{"formula": "GaAl4PAs4", "sg": "P1, triclinic", "case": "Sb_As center (site 4 of 4), 1 of 12 replaced", "xc": "BEEF-vdW", "remark": "doubtful: it includes the strain energy of another functional's geometry", "ΔE_sub [eV]": 0.91}